DFT results

According to r²SCAN, HfPdAgAl (space group F-43m) has a DOS within ~0.4 eV of EF of 0.387 states/eV per atom.